Calculated properties

Crystal, Method, Remark, lg(k_des/s⁻¹) at T = 200 °C, lg(k_des/s⁻¹) at T = 300 °C, lg(k_des/s⁻¹) at T = 400 °C
Al(EtCp)Cl2 adsorbed on Al-terminated NiAl(100), detailed balance with unit sticking on RPBE//rev-vdW-DF2, "the same calculation in rev-vdW-DF2 missed its lab check on binding energies; an adsorbate's ring lies on the surface, and has nearly left its metal", 1.3, 4.3, 6.4
Al(C2H5)2I on the θ-CuAl2(101) surface terminated by Al and Cu, detailed balance with unit sticking on r2SCAN+rVV10//rev-vdW-DF2, the same calculation in rev-vdW-DF2 missed its lab check on binding energies; a bond is so stretched that an adsorbate may be little more than its pieces, -3.2, 0.2, 2.6
CH3C(CH2)OH/RuAl(110) with mixed Al/Ru termination, detailed balance with unit sticking on rev-vdW-DF2, this method missed its lab check on binding energies, 3.2, 5.8, 7.6